First-principles data

| Formula | Symmetry | Method | Incompressibility [GPa] |
|---|---|---|---|
| Ir₂PdSi₂ | P4/mbm | PBEsol | 260 |
| LuAlCO | R-3m | SevenNet-l3i5+D3(BJ) (machine-learned potential) | 183 |
| Mn₂Co₄In₅Ga | I4/mmm | PBEsol | 127 |
| Zr₂TiAg | P4₂/mmc | PET-MAD-S 1.6 (machine-learned potential) | 102 |
| NiCuSn₄ | P4/mmm | HSE06 | 79 |
| Sn₃Ge₈Pb | P3m1 | LDA | 58 |
| Cs₂AgAs | Cmcm | PET-OMAD-S (machine-learned potential) | 19 |
| YGaN2 | P2/m | HSE06 | 178 |
| Ba₂InPO₆ | Fm-3m | PBEsol | 162 |
| V₂Pd₂C | R-3m | PBEsol | 215 |
| CdPbSe₂ | C2/m | PBEsol | 60 |
| VSTe | P-6m2 | rVV10 | 40 |